When a RuRh2Pt(100) slab in I-4m2, #119 (9.5 Å film) is calculated with r2SCAN+SOC, the workfunction is 5.2 eV.
We ran PET-OMat-S (machine-learned potential) on Cd4Zn6Te3SSe6 in Pm and found that its bulk modulus B is 46 GPa.
When a SrInClBr2(010) slab in P21/m, #11 (11.8 Å film) is calculated with r2SCAN+SOC, the ionization potential (IP) is 5.8 eV.
We ran PET-OMat-S (machine-learned potential) on Ta2NbRu2Cu in P4mm, #99 (remark: doubtful: it relaxed to a cell whose proportions differ from the given one's by over 8%) and found that its C44 is 82.38 GPa, its Voigt-Reuss-Hill Poisson ratio ν_VRH is 0.381, its polycrystalline longitudinal sound velocity is 4.773 km/s, its transverse sound velocity v_t of the polycrystalline aggregate is 2.090 km/s and its elastic Debye temperature θ_D is 280.4 K.